Simulation summary

KLi2SbTe4 [I-42m], (100) surface plane by r2SCAN+rVV10 → γ_surf 0.31 J m⁻²
Co4Ge3As [Pm], (011) surface plane by r2SCAN → γ_surf 1.55 J m⁻²
LuHf2Pt3Sn2Bi [C222_1], (100) surface plane by r2SCAN (remark: may be polar) → γ_surf 1.68 J m⁻²
B2O3 (boron oxide) [Cmcm], (001) surface plane by r2SCAN → γ_surf 0.06 J m⁻² [experimental value: B2O3 (phase not stated): mean surface energy = 0.096 J/m² (solid)]
Pt-Sn compound Pt8Sn [P-31m], (0001) surface plane by r2SCAN → γ_surf 1.46 J m⁻²
Fe13Co3 [P4/mmm], (201) surface by r2SCAN → γ_surf 2.70 J m⁻²
Hf3BN [Pnma], (011) surface plane by r2SCAN → γ_surf 2.47 J m⁻²
Rb6Cu3MnTa2Se4S8 [Fddd], (001) surface plane by r2SCAN → γ_surf 0.12 J m⁻²